Relaxed structures from a DFT study of these cases:
- the O-O pair (interstitial O) in Mo (Im-3m); 108-site supercell
- interstitial O in Mo (Im-3m); 108-site supercell

They can include metastable forms, forms that only their symmetry keeps from distorting, and reference structures, such as a clean host or a free molecule. Many lattices were held, and may come from another functional. Learned potentials proposed many of the starting structures, and made any amorphous part.

A supercell with interstitial O and interstitial O (108 Mo and 2 O atoms), relaxed in r2SCAN:
110
Lattice="0 -9.4647 -9.4647 9.4647 -9.4647 0 -9.4647 -9.4647 0" pbc="T T T"
Mo -3.16 -18.93 -9.453
Mo -3.16 -15.773 -9.453
Mo 0.007 -18.928 -9.448
Mo 0.007 -15.776 -9.448
Mo 7.88 -17.352 -8.204
Mo -7.838 -17.352 -7.972
Mo -1.586 -23.616 -7.906
Mo 1.581 -23.635 -7.891
Mo -4.737 -20.51 -7.889
Mo -1.584 -20.49 -7.886
Mo 1.583 -20.495 -7.888
Mo 4.722 -20.517 -7.891
Mo -4.73 -17.352 -7.884
Mo -1.578 -17.352 -7.865
Mo 1.579 -17.352 -7.881
Mo 4.693 -17.352 -7.908
Mo -4.737 -14.194 -7.889
Mo -1.584 -14.214 -7.886
Mo 1.583 -14.209 -7.888
Mo 4.722 -14.187 -7.891
Mo -1.586 -11.088 -7.906
Mo 1.581 -11.068 -7.891
Mo 0.007 -24.922 -6.31
Mo -3.161 -22.06 -6.31
Mo 3.155 -22.068 -6.31
Mo -0.009 -21.979 -6.31
Mo -6.27 -18.95 -6.31
Mo -3.157 -18.923 -6.31
Mo 0.001 -18.907 -6.31
Mo 3.153 -18.926 -6.31
O 7.449 -17.352 -6.31
Mo -6.27 -15.754 -6.31
Mo -3.157 -15.78 -6.31
Mo 0.001 -15.797 -6.31
Mo 3.153 -15.778 -6.31
Mo 6.26 -15.69 -6.31
Mo -0.009 -12.725 -6.31
Mo -3.161 -12.644 -6.31
Mo 3.155 -12.636 -6.31
Mo 0.007 -9.782 -6.31
Mo -3.204 -9.55 -6.31
O 0.439 -7.887 -6.31
Mo -1.578 -17.352 -4.755
Mo -1.584 -20.49 -4.734
Mo 1.583 -20.495 -4.731
Mo -4.73 -17.352 -4.736
Mo 1.579 -17.352 -4.738
Mo 4.693 -17.352 -4.711
Mo -7.883 -14.171 -4.729
Mo -4.737 -14.194 -4.73
Mo -1.584 -14.214 -4.734
Mo 1.583 -14.209 -4.731
Mo 4.722 -14.187 -4.728
Mo 7.878 -14.151 -4.713
Mo -4.742 -11.052 -4.728
Mo -1.586 -11.088 -4.713
Mo 1.581 -11.068 -4.729
Mo 4.728 -11.045 -4.73
Mo 1.627 -7.887 -4.647
Mo -1.585 -7.887 -4.416
Mo 0.003 -22.072 -3.152
Mo -3.16 -18.93 -3.166
Mo 0.007 -18.928 -3.171
Mo -3.16 -15.773 -3.166
Mo 0.007 -15.776 -3.171
Mo 3.159 -15.773 -3.152
Mo 0.003 -12.632 -3.152
Mo -6.305 -9.467 -3.152
Mo -6.3 -15.771 -3.145
Mo -6.307 -12.617 -3.144
Mo -3.163 -12.624 -3.148
Mo 3.158 -12.622 -3.144
Mo 6.302 -12.615 -3.148
Mo -3.159 -9.468 -3.129
Mo 0.009 -9.484 -3.109
Mo 3.165 -9.469 -3.145
Mo -3.159 -6.306 -3.129
Mo 0.009 -6.291 -3.109
Mo -1.569 -17.352 -1.683
Mo 1.584 -17.352 -1.602
Mo -4.735 -14.186 -1.58
Mo -1.58 -14.194 -1.59
Mo 1.585 -14.19 -1.582
Mo 4.73 -14.186 -1.575
Mo -4.735 -11.053 -1.575
Mo 4.73 -11.053 -1.58
Mo -7.879 -11.049 -1.582
Mo -1.58 -11.045 -1.565
Mo 1.585 -11.049 -1.573
Mo 7.885 -11.045 -1.59
Mo -4.733 -7.887 -1.561
Mo 1.584 -7.887 -1.553
Mo 4.732 -7.887 -1.594
Mo -1.58 -4.73 -1.565
Mo 1.585 -4.726 -1.573
Mo -1.569 -7.887 -1.472
Mo 0.009 -18.948 -0.046
Mo -3.159 -15.771 -0.026
Mo 0.009 -15.755 -0.046
Mo 3.165 -15.771 -0.01
Mo -6.307 -12.622 -0.011
Mo -3.163 -12.615 -0.007
Mo 0.003 -12.607 -0.003
Mo 3.158 -12.617 -0.011
Mo 6.302 -12.624 -0.007
Mo -6.3 -9.469 -0.01
Mo 3.159 -9.467 -0.003
Mo 6.306 -9.468 -0.026
Mo 3.159 -6.308 -0.003
Mo 0.003 -3.167 -0.003

A supercell with interstitial O and interstitial O (108 Mo and 2 O atoms), relaxed in r2SCAN:
110
Lattice="0 -9.4647 -9.4647 9.4647 -9.4647 0 -9.4647 -9.4647 0" pbc="T T T"
Mo -6.299 -22.074 -9.461
Mo -3.149 -22.093 -9.453
Mo -6.318 -18.923 -9.453
Mo 3.159 -15.772 -9.453
Mo 0.003 -12.616 -9.453
Mo -3.168 -18.942 -9.445
Mo 0 -18.939 -9.442
Mo -3.164 -15.775 -9.442
Mo 0.005 -15.77 -9.414
Mo 7.767 -17.472 -8.27
O 0.137 -25.102 -7.856
Mo -1.585 -23.639 -7.913
Mo 1.601 -23.638 -7.867
Mo -4.736 -20.511 -7.881
Mo -1.574 -20.515 -7.881
Mo 1.581 -20.514 -7.883
Mo 4.727 -20.512 -7.881
Mo -7.864 -17.36 -7.913
Mo -1.579 -17.354 -7.868
Mo 1.584 -17.352 -7.879
Mo 4.728 -17.36 -7.9
Mo -4.741 -17.348 -7.881
Mo -4.739 -14.194 -7.883
Mo -1.577 -14.19 -7.879
Mo 1.59 -14.185 -7.877
Mo 4.747 -14.209 -7.876
Mo -1.586 -11.046 -7.9
Mo 1.566 -11.027 -7.876
O 8.153 -17.086 -6.37
Mo -3.138 -22.094 -6.319
Mo 0.011 -22.066 -6.278
Mo 6.265 -18.974 -6.313
Mo -6.319 -18.913 -6.319
Mo -3.164 -18.939 -6.32
Mo 0.002 -18.932 -6.318
Mo 3.155 -18.927 -6.313
Mo -6.291 -15.764 -6.278
Mo -3.157 -15.773 -6.318
Mo 0.007 -15.768 -6.334
Mo 3.172 -15.774 -6.317
Mo 6.319 -15.78 -6.317
Mo -6.298 -12.607 -6.31
Mo -3.152 -12.62 -6.313
Mo 0 -12.602 -6.317
Mo 3.164 -12.611 -6.309
Mo -0.006 -9.456 -6.317
Mo 0.1 -6.21 -5.914
Mo -1.58 -17.354 -4.781
Mo 1.589 -17.351 -4.758
Mo -1.576 -14.186 -4.758
Mo 1.591 -14.183 -4.753
Mo -1.582 -20.508 -4.741
Mo 1.59 -20.498 -4.729
Mo -4.733 -17.357 -4.741
Mo 4.744 -17.361 -4.726
Mo -4.723 -14.184 -4.729
Mo 4.747 -14.204 -4.742
Mo 7.885 -14.161 -4.66
Mo -4.723 -11.033 -4.732
Mo -1.586 -11.031 -4.726
Mo 1.57 -11.027 -4.742
Mo 4.725 -11.05 -4.736
Mo 1.613 -7.889 -4.66
Mo -7.832 -14.142 -4.644
Mo -1.595 -7.905 -4.437
Mo 0.003 -15.771 -3.281
Mo 0.004 -18.938 -3.195
Mo -3.163 -15.771 -3.195
Mo 3.162 -15.769 -3.178
Mo -3.158 -12.609 -3.159
Mo 0.006 -12.612 -3.178
Mo 3.16 -12.615 -3.155
Mo 6.298 -12.619 -3.154
Mo -6.299 -9.468 -3.159
Mo 3.156 -9.477 -3.154
Mo 6.289 -9.485 -3.191
Mo -6.296 -12.606 -3.137
Mo -3.172 -9.482 -3.109
Mo 0.006 -9.476 -3.11
Mo -3.166 -6.304 -3.11
Mo 3.17 -6.306 -3.123
Mo 0.004 -3.14 -3.123
Mo 0.013 -6.297 -3.002
Mo -1.596 -17.371 -1.734
Mo 1.586 -17.366 -1.631
Mo -4.734 -14.19 -1.575
Mo -1.592 -14.188 -1.631
Mo 1.582 -14.193 -1.608
Mo 4.722 -14.198 -1.573
Mo 1.576 -11.053 -1.573
Mo 4.707 -11.067 -1.601
Mo 7.877 -11.056 -1.602
Mo -7.88 -11.044 -1.575
Mo -4.737 -11.047 -1.57
Mo -1.581 -11.047 -1.56
Mo -4.737 -7.891 -1.56
Mo 4.718 -7.897 -1.602
Mo -1.583 -7.893 -1.472
Mo 1.582 -7.891 -1.536
Mo -1.581 -4.728 -1.536
Mo 1.594 -4.716 -1.53
Mo -0.035 -15.809 -0.336
Mo 0.005 -18.956 -0.061
Mo -3.181 -15.77 -0.061
Mo 6.273 -9.502 -0.067
Mo 3.163 -15.771 -0.023
Mo 0.004 -12.612 -0.023
Mo 3.151 -12.623 -0.001
Mo 6.297 -12.622 0
Mo 3.153 -9.478 0

A supercell with interstitial O and interstitial O (108 Mo and 2 O atoms), relaxed in r2SCAN:
110
Lattice="0 -9.4647 -9.4647 9.4647 -9.4647 0 -9.4647 -9.4647 0" pbc="T T T"
Mo 0 -22.081 -9.463
Mo 0 -12.623 -9.463
Mo -3.158 -18.936 -9.448
Mo 0 -18.934 -9.434
Mo 3.158 -18.936 -9.448
Mo -3.158 -15.768 -9.448
Mo 0 -15.77 -9.434
Mo 3.158 -15.768 -9.448
Mo -7.819 -17.352 -8.191
Mo 7.819 -17.352 -8.191
Mo -1.584 -23.647 -7.899
Mo 1.584 -23.647 -7.899
Mo -4.74 -20.508 -7.878
Mo -1.582 -20.508 -7.881
Mo 1.582 -20.508 -7.881
Mo 4.74 -20.508 -7.878
Mo -4.736 -17.352 -7.885
Mo -1.578 -17.352 -7.862
Mo 1.578 -17.352 -7.862
Mo 4.736 -17.352 -7.885
Mo -4.74 -14.196 -7.878
Mo -1.582 -14.196 -7.881
Mo 1.582 -14.196 -7.881
Mo 4.74 -14.196 -7.878
Mo -1.584 -11.057 -7.899
Mo 1.584 -11.057 -7.899
Mo 0 -25.073 -6.31
Mo -3.152 -22.074 -6.31
Mo 3.152 -22.074 -6.31
Mo 0 -22.048 -6.31
Mo -6.267 -18.965 -6.31
Mo 6.267 -18.965 -6.31
Mo -3.153 -18.924 -6.31
Mo 0 -18.923 -6.31
Mo 3.153 -18.924 -6.31
Mo -3.153 -15.78 -6.31
Mo 0 -15.781 -6.31
Mo 3.153 -15.78 -6.31
Mo -6.267 -15.739 -6.31
Mo 6.267 -15.739 -6.31
Mo 0 -12.656 -6.31
Mo -3.152 -12.63 -6.31
Mo 3.152 -12.63 -6.31
Mo 0 -9.631 -6.31
O -1.151 -7.887 -6.31
O 1.151 -7.887 -6.31
Mo -1.578 -17.352 -4.757
Mo 1.578 -17.352 -4.757
Mo -1.582 -20.508 -4.738
Mo 1.582 -20.508 -4.738
Mo -4.736 -17.352 -4.735
Mo 4.736 -17.352 -4.735
Mo -7.88 -14.182 -4.721
Mo -4.74 -14.196 -4.742
Mo -1.582 -14.196 -4.738
Mo 1.582 -14.196 -4.738
Mo 4.74 -14.196 -4.742
Mo 7.88 -14.182 -4.721
Mo -1.584 -11.057 -4.721
Mo 1.584 -11.057 -4.721
Mo -4.724 -11.043 -4.742
Mo 4.724 -11.043 -4.742
Mo -1.646 -7.887 -4.429
Mo 1.646 -7.887 -4.429
Mo 0 -22.081 -3.156
Mo -3.158 -18.936 -3.172
Mo 0 -18.934 -3.185
Mo 3.158 -18.936 -3.172
Mo -3.158 -15.768 -3.172
Mo 0 -15.77 -3.185
Mo 3.158 -15.768 -3.172
Mo -6.305 -12.617 -3.15
Mo -3.16 -12.622 -3.15
Mo 0 -12.623 -3.156
Mo 3.16 -12.622 -3.15
Mo 6.305 -12.617 -3.15
Mo -3.174 -9.48 -3.11
Mo 0 -9.486 -3.103
Mo 3.174 -9.48 -3.11
Mo -3.174 -6.295 -3.11
Mo 0 -6.288 -3.103
Mo 3.174 -6.295 -3.11
Mo -1.579 -17.352 -1.679
Mo 1.579 -17.352 -1.679
Mo -4.732 -14.18 -1.577
Mo -1.582 -14.188 -1.594
Mo 1.582 -14.188 -1.594
Mo 4.732 -14.18 -1.577
Mo -7.883 -11.051 -1.594
Mo -4.732 -11.059 -1.577
Mo -1.582 -11.051 -1.561
Mo 1.582 -11.051 -1.561
Mo 4.732 -11.059 -1.577
Mo 7.883 -11.051 -1.594
Mo -4.732 -7.887 -1.577
Mo 4.732 -7.887 -1.577
Mo -1.582 -4.723 -1.561
Mo 1.582 -4.723 -1.561
Mo -1.579 -7.887 -1.476
Mo 1.579 -7.887 -1.476
Mo 0 -18.951 -0.052
Mo 0 -15.753 -0.052
Mo -3.174 -15.76 -0.045
Mo 3.174 -15.76 -0.045
Mo -6.305 -12.622 -0.004
Mo -3.16 -12.617 -0.004
Mo 3.16 -12.617 -0.004
Mo 6.305 -12.622 -0.004
Mo -6.29 -9.48 -0.045
Mo 6.29 -9.48 -0.045

A supercell with interstitial O and interstitial O (108 Mo and 2 O atoms), relaxed in r2SCAN:
110
Lattice="0 -9.4647 -9.4647 9.4647 -9.4647 0 -9.4647 -9.4647 0" pbc="T T T"
Mo 3.154 -25.227 -9.458
Mo 0.004 -21.981 -9.458
Mo -6.31 -18.941 -9.458
Mo -3.162 -18.925 -9.452
Mo -3.162 -15.779 -9.452
Mo 0.004 -12.723 -9.458
Mo 0.053 -24.908 -9.44
Mo 0.002 -18.908 -9.444
Mo 0.002 -15.796 -9.444
Mo 0.053 -9.796 -9.44
Mo 7.968 -17.352 -8.277
Mo -1.582 -23.61 -7.884
Mo 1.592 -23.614 -7.858
Mo -4.738 -20.512 -7.884
Mo -1.584 -20.491 -7.877
Mo 1.586 -20.493 -7.877
Mo 4.732 -20.508 -7.883
Mo -4.732 -17.352 -7.888
Mo -1.584 -17.352 -7.866
Mo 1.582 -17.352 -7.878
Mo 4.714 -17.352 -7.927
Mo -4.738 -14.192 -7.884
Mo -1.584 -14.213 -7.877
Mo 1.586 -14.211 -7.877
Mo 4.732 -14.195 -7.883
Mo -1.582 -11.094 -7.884
Mo 1.592 -11.09 -7.858
Mo -7.845 -17.352 -7.835
O 7.606 -17.352 -6.386
Mo -0.003 -22.063 -6.301
Mo 6.278 -18.956 -6.327
Mo -6.309 -18.92 -6.308
Mo -3.162 -18.929 -6.309
Mo 0.001 -18.924 -6.306
Mo 3.162 -18.924 -6.305
Mo -6.309 -15.783 -6.308
Mo -3.162 -15.775 -6.309
Mo 0.001 -15.779 -6.306
Mo 3.162 -15.78 -6.305
Mo -9.425 -15.73 -6.299
Mo 6.278 -15.748 -6.327
Mo -6.3 -12.612 -6.295
Mo -3.159 -12.623 -6.302
Mo -0.003 -12.641 -6.301
Mo 3.165 -12.628 -6.295
Mo 6.305 -12.616 -6.302
Mo 0.039 -9.509 -6.299
Mo -1.585 -17.352 -4.766
Mo -1.582 -20.513 -4.739
Mo 1.584 -20.51 -4.732
Mo -4.741 -17.352 -4.744
Mo 1.572 -17.352 -4.734
Mo 4.711 -17.352 -4.71
Mo -7.895 -14.201 -4.737
Mo -4.743 -14.183 -4.739
Mo -1.582 -14.191 -4.739
Mo 1.584 -14.193 -4.732
Mo 4.73 -14.195 -4.74
Mo 7.886 -14.194 -4.72
Mo 4.722 -11.057 -4.739
Mo -4.735 -11.044 -4.74
Mo -1.579 -11.046 -4.72
Mo 1.57 -11.038 -4.737
Mo 1.572 -7.887 -4.717
Mo -1.54 -7.887 -4.453
Mo 0.002 -18.965 -3.194
Mo 3.149 -18.925 -3.151
Mo -6.31 -15.773 -3.158
Mo -3.175 -15.761 -3.186
Mo 3.149 -15.779 -3.151
Mo 0.002 -15.739 -3.194
Mo -6.306 -12.623 -3.151
Mo -3.162 -12.615 -3.159
Mo -0.001 -12.599 -3.157
Mo 3.158 -12.617 -3.151
Mo 6.303 -12.625 -3.159
Mo 3.155 -9.466 -3.158
Mo 6.29 -9.478 -3.186
Mo -0.001 -3.176 -3.157
Mo -3.169 -9.471 -3.135
Mo 0.013 -9.468 -3.11
Mo -3.169 -6.303 -3.135
Mo 0.013 -6.307 -3.11
Mo -1.684 -17.352 -1.75
Mo 1.608 -17.352 -1.609
Mo -4.741 -14.189 -1.581
Mo -1.589 -14.161 -1.6
Mo 4.726 -14.193 -1.579
Mo 1.6 -14.149 -1.591
Mo -7.865 -11.091 -1.591
Mo 4.724 -11.05 -1.581
Mo 7.875 -11.078 -1.6
Mo -4.739 -11.046 -1.579
Mo -1.584 -11.027 -1.565
Mo 1.588 -11.03 -1.574
Mo -4.738 -7.887 -1.557
Mo 1.579 -7.887 -1.561
Mo 4.711 -7.887 -1.601
Mo -1.584 -4.747 -1.565
Mo 1.588 -4.744 -1.574
Mo -1.581 -7.887 -1.489
O -0.183 -17.352 -0.411
Mo -3.172 -15.735 -0.032
Mo -3.159 -12.601 -0.001
Mo 3.161 -12.603 0
Mo 3.157 -9.463 -0.001
Mo 6.293 -9.504 -0.032
Mo 3.157 -6.312 -0.001
Mo -3.159 -3.174 -0.001
Mo 3.161 -3.172 0
